First-principles data

With MACE-MPA-0 (machine-learned potential), we obtain for TlFeSe2 in C2/m, monoclinic (-1% uniaxial strain along [010]) (remark: not the ground state) an energy relative to the unstrained cell of 0.277 meV/atom and a uniaxial stress, positive in tension of -0.353 GPa.
Calculations on V2RhCo in P4/mmm with AM05 (remark: doubtful: it includes the strain energy of another functional's geometry) yield a formation energy of -0.26 eV per atom.
Calculations on Co3PtAl4 in Im-3m, cubic with RPA@PBEsol (remark: doubtful: it includes the strain energy of another functional's geometry) yield a formation energy of -0.58 eV per atom.
Calculations on LiCdBN2 in I-4m2, tetragonal with PBEsol yield a formation energy of -0.43 eV per atom.
With HSEsol, we obtain for C20H28Br2O4 in P21/c, monoclinic (at 4 GPa) a calculated smallest direct gap of 4.715 eV.
Calculations on C10H16N2S2 in P-1, triclinic (at 1 GPa) with LDA (remark: doubtful) yield an electron effective mass of 2.43 electron masses.
Calculations on Sr4Ga6O12S in I-43m, cubic (+2.25% biaxial strain in the (001) plane) with PBEsol yield an energy relative to the unstrained cell of 3.851 meV/atom and a mean in-plane stress, positive in tension of 1.558 GPa.
With WC, we obtain for NaLi2MoF6 in R-3, rhombohedral a volume of 12.2 Å³ per atom.
Calculations on HfTi4Te10 in P-3m1, trigonal with HSE06+D3(BJ) yield a density of states within about 0.4 eV of the Fermi level of 0.299 states/eV per atom.
With LDA, we obtain for Ba2Pt2Au2BiAsP2 in P4mm, tetragonal a calculated band gap of 0.00 eV.
With vdW-DF-C09, we obtain for Ge3Se2S in Amm2, orthorhombic a density of states within about 0.2 eV of the Fermi level of 0.076 states/eV per atom.
With HSE06, we obtain for MnC18N5H16O4 in P-1 (+1.5% uniaxial strain along [001]) a magnetic moment of 0.09 μB per atom.
Calculations on B2Al5P7 in R3m, rhombohedral (at 8 GPa) with PBEsol yield an electron effective mass of 0.34 electron masses.
With MACE-MPA-0 (machine-learned potential), we obtain for HfRuRhIn in P42/mmc, tetragonal a volume of 16.8 Å³ per atom.
Calculations on TaPt6Ga in Cmmm with MACE-MPA-0 (machine-learned potential) yield a bulk modulus of 251 GPa.
Calculations on Cd5Sn2S7 in C2/m (at 2 GPa) with PBEsol yield a reflectance at 589 nm of 45.27 %, a refractive index at 589 nm of 3.542, an extinction coefficient at 589 nm of 2.293, a refractive index at 193 nm of 1.273 and an extinction coefficient at 193 nm of 2.001.
With PET-OMat-S (machine-learned potential), we obtain for Cs2TiBr4I2 in Immm, orthorhombic a bulk modulus of 7 GPa.
With PBEsol, we obtain for Ti3Au2In in P4/mmm (at 4 GPa) (remark: doubtful) a magnetic moment of 0.00 μB per atom.
With TASK, we obtain for Cd2SiGeP3Bi in P1, triclinic a hole mass (harmonic mean over directions) of 0.195 m_e.
Calculations on CS14 in R-3m, rhombohedral (+1.5% biaxial strain in the (0001) plane) with HSE06+D3 yield an electron effective mass of 0.68 electron masses.
With PBEsol, we obtain for Cd3Zn2Te5 in R3m, rhombohedral a hole mass (harmonic mean over directions) of 0.166 m_e.
Calculations on Zr6FeBi2 in P-62m, hexagonal with r2SCAN+rVV10 yield a calculated band gap of 0.00 eV.
With r²SCAN, we obtain for WC in F-43m a density of states within about 0.2 eV of the Fermi level of 0.533 states/eV per atom, a mean Fermi velocity of 4.411 10⁵ m/s and an energy relative to the P4/nmm structure of 220.4 meV/atom.
With PBEsol, we obtain for Co2Pt2NiAl5 in Amm2 a lattice constant a of 2.941 Å, a lattice constant b of 4.153 Å, a lattice constant c of 20.77 Å, a density of 9.185 g/cm³, a mean distance to the nearest neighbour of 2.473 Å and a shortest distance from Pt to its first shell of neighbours of 2.546 Å.